* LiGaO2 in Fd-3m, cubic: DFT (r2SCAN) ionisation energy of a hydrogen-like donor 34.04 meV, hydrogenic donor radius 13.7 Å, effective static dielectric constant seen by a point charge 15.2
* HO–Si(O)–Si–F surface dimer: DFT (PBE) combined strain and steric hindrance energy 0.91 eV per dimer, ionization energy 5.65 eV
* LaAl2 in P6/mmm: DFT (r2SCAN) theoretical density 4.15 g/cm3, energy above the convex hull of competing phases 26 meV per atom, cohesive energy of the solid 4.22 eV atom⁻¹, density of states at the Fermi level 0.53 per eV per atom [experiment: LaAl2 (Fd-3m): density 4.74 g/cm³ (X-ray density)]
* Ba3Ga2O5Br2 in I4/mmm, tetragonal: hybrid DFT (HSE06) calculated energy band gap 2.69 eV
* La4C2F5(001) slab in Immm, orthorhombic: r2SCAN+rVV10 surface energy σ 0.60 J/m²
* Li2BaSrSb2 in Pmn21, orthorhombic: r2SCAN+rVV10 calculated energy band gap 0.93 eV
* Si–15% Ge alloy with boron doping of 10^18.4 cm⁻³, grown at 900 °C under a hydrogen partial pressure of 10^−4 bar and post-annealed at 900 °C: HSE (25% exact exchange in Si, 33% in Ge) acceptor ionization energy E_A 0.0252 eV
* YTaON2(110) slab in Ama2, orthorhombic: DFT (r2SCAN) ionization energy 5.65 eV